DFT results

With r2SCAN+rVV10, we obtain for SrHPO₃·H₂O in P2₁/c, No. 14 a mean electron effective mass of 1.60 electron masses.
Calculations on MnSn₂F₆ in C2/c, No. 15 with r2SCAN+U yield an energy above hull of 47 meV/atom, a density of 4.15 g/cm³ and a formation energy with spin-orbit coupling of -2.544 eV/atom.
With r2SCAN, we obtain for BaPd₃O₄ in Pm3̄n, No. 223 a volume of 13.3 Å³ per atom.
Calculations on CdUF₆ in Fm3̄m, No. 225 with r2SCAN+U yield a mean electron effective mass of 5.20 electron masses.
Calculations on LaPd₆Sb₄ in P6̄m2, No. 187 with r2SCAN yield a volume of 19.8 Å³ per atom.
With r2SCAN, we obtain for Sr2LuRhO6 in P21/c a quadrupole coupling size (Lu) of 137 MHz, a highest NQR line (Lu) of 27.7 MHz, a field gradient Vzz (Rh) of -1.47 ×10²¹ V/m² and a field gradient's asymmetry (Rh) of 0.73.
Calculations on K₃Au₅Pb in Imma, No. 74 with r2SCAN yield a states at the Fermi level of 0.20 per eV per atom.
Calculations on KHgRuBr₆ in P312, No. 149 with r2SCAN+rVV10 yield a sizes of spin moments (with spin-orbit coupling, Ru) of 0.73 μB.
With r2SCAN, we obtain for Y₅Ru₁₉P₁₂ in P6̄2m, No. 189 a resistivity times mean free path along worst axis of 71.8 ×10⁻¹⁶ Ω m².
With r2SCAN, we obtain for YAgGa in P-6m2 a formation energy of -0.56 eV per atom.
With r2SCAN, we obtain for Pd₃Sb in Pmmn, No. 59 a volume of 16.2 Å³ per atom.
Calculations on Ba2AuIn2 in Amm2 with r2SCAN yield a resistivity times mean free path along worst axis of 58.3 ×10⁻¹⁶ Ω m².